DFT results

With PBEsol, we obtain for Co (P63/mmc) (in uniaxial strain normal to (0001), lateral lattice held) (remark: past the first instability in PBEsol) an interatomic distance for the most elongated Co–Co neighbor pair under 12% tensile strain of 2.637 Å, an interatomic distance for the most elongated Co–Co neighbor pair under 15% tensile strain of 2.687 Å, an interatomic distance for the most elongated Co–Co neighbor pair under 18% tensile strain of 2.738 Å, an interatomic distance for the most elongated Co–Co neighbor pair under 21% tensile strain of 2.789 Å, an interatomic distance for the most elongated Co–Co neighbor pair under 24% tensile strain of 2.840 Å and an interatomic distance for the most elongated Co–Co neighbor pair under 27% tensile strain of 2.892 Å.